Simulation summary

Crystal; Case; Method; Remark; Result
hydroxylated monoclinic HfO2(-111) slab with a terminal OH density of 2.3 nm⁻² and a bridging OH density of 2.3 nm⁻²; reaction O-H* + MoF6 → O-MoF5* + HF (with that O pulled off the surface), in-plane cell area 1.31 nm², pressure of the gas 10 Pa; transition-state theory on HSE06-D3(BJ)//r2SCAN+rVV10; "r2SCAN+rVV10 missed its lab check on sticking probabilities; a lower path may exist; includes a rearrangement of the surface; the adsorbed and transition states count from slightly different forms of the surface; the adsorbed molecule has a nearly broken bond; with estimated vibrations"; "log10(r_net / s⁻¹) per site at 150 °C, competing reactions neglected 4.2; log10(r_net / s⁻¹) per site at 250 °C, competing reactions neglected 4.2; log10(r_net / s⁻¹) per site at 350 °C, competing reactions neglected 4.2; log10(r_net / s⁻¹) per site at 450 °C, competing reactions neglected 4.1"
a-TiO2/O-MoO2(acac)* with 4.1 OH nm⁻², formed via O-H* + MoO2(acac)2 → O-MoO2(acac)* + Hacac; reaction MoO2(acac)* + H2 → (MoO2(acac)·H2)* (with its H-H bond parted), 1.46 nm² surface unit cell; rev-vdW-DF2//r2SCAN+rVV10; "not checked against measurements; one patch of a glass that a learned potential made; the precursor's own reaction is doubtful"; "activation energy from the adsorbed state 1.98 eV; TS energy relative to separated reactants 1.89 eV"
bare TiN(100); "bis(acetylacetonato)dioxomolybdenum adsorbed on a full inhibitor layer of butanethiol (bound by BuSH → C4H9S* + ½ H2; 5.6 per nm²), 1.78 nm² cell, gas at 10 Pa"; transition-state theory on optB88-vdW//r2SCAN+rVV10; "not checked against measurements; its electronic state is in doubt; the reference layer relaxed to a lower form; with estimated vibrations"; log10 of the equilibrium site occupancy (fraction of sites) by the intact molecule at 250 °C, neglecting reactions -7.6
bare Cu(111) surface; "reaction [C4H9O3P]H* + HfI4 → [C4H9O3P]HfI3* + HI at a full inhibitor layer of butylphosphonic acid (bound by BuPO3H2 → PC4H10O3* + ½ H2; 5.4 per nm²), 1.48 nm² surface unit cell"; r2SCAN+rVV10; "not checked against measurements; from a constrained structure, not a true saddle"; "TS energy relative to separated reactants 3.43 eV; activation energy from the adsorbed state 3.81 eV"